Simulation summary

At the B3PW91 level, Hg2Cd2S3Se (space group P3m1) ((11-20) biaxial strain, ε = -1.5%) shows a computed band-gap energy of 0.84 eV. At the HSE06@PBE level, a sheet of Ga4N3Cl3 (+2% uniaxial strain along a shortest lattice vector) shows a computed band-gap energy of 3.59 eV. According to PBE, VN (vanadium nitride) (space group F-43m) has a computed band-gap energy of 0.00 eV. Measurements on VN (NaCl type, Fm-3m) find a band gap of 0 eV (a metal, no gap). According to GFN1-xTB (tight binding), ordered Sn0.0625Si0.4375Ge0.5 (space group Pm) ((100) biaxial strain, ε = -2%) has a computed band-gap energy of 0.00 eV.